Calculated properties

compound; system; method; remark; result
bare W(110) surface; "reaction Mo(NMe2)4 → C8H23MoN4* + H* (by C-H scission; Mo(NMe2)4 = tetrakis(dimethylamido)molybdenum) at a full inhibitor layer of acetic acid (bound by AcOH → C2H3O2* + ½ H2; 7.4 per nm²), less one molecule per cell,, 10 Pa gas pressure, 1.48 nm² cell"; transition-state theory on rev-vdW-DF2//r2SCAN+rVV10; "not checked against measurements; a product has no bond to the surface, and might desorb; an unconfirmed saddle; the inhibitors move aside, over an unknown barrier; with estimated vibrations"; log10 of the reverse rate constant in s⁻¹ (250 °C) -1.7
bare Ru(0001) surface; "reaction HfCp(NMe2)3 → C11H22HfN3* + H* (by C-H scission; HfCp(NMe2)3 = (cyclopentadienyl)tris(dimethylamido)hafnium) at a full inhibitor layer of N,N-dimethylaniline (bound by PhNMe2 → C8H10N* + ½ H2; 1.9 per nm²), 10 Pa gas pressure, 1.57 nm² cell"; transition-state theory on optB88-vdW//r2SCAN+rVV10; "not checked against measurements; a product has no bond to the surface, and might desorb; with estimated vibrations"; log10 of the reverse rate constant in s⁻¹ (250 °C) 7.9
bare Mo(110) surface; "reaction C2H5S* → C2H5* + S* at a full inhibitor layer of ethanethiol (bound by EtSH → C2H5S* + ½ H2; 5.9 per nm²), slab cell with a surface area of 1.54 nm²"; transition-state theory on rev-vdW-DF2//r2SCAN+rVV10; "r2SCAN+rVV10 missed its lab check on layers' densities and losses; the products may lie far above their lowest places"; log10 of the reverse rate constant in s⁻¹ (250 °C) 9.4
TiN(111) surface with a full O monolayer at bulk-continuation N sites, one in three O present as O-H; reaction O-H* + Si(nPr)(OMe)3 → O-Si(nPr)(OMe)2* + MeOH (Si(nPr)(OMe)3 = trimethoxy(propyl)silane), 10 Pa gas pressure, 0.93 nm² cell; transition-state theory on r2SCAN+rVV10; this method missed its lab check on sticking probabilities; "log10 of the reverse rate constant in s⁻¹ (250 °C) 0.1; log10 of the reaction probability per collision (250 °C) -6.9"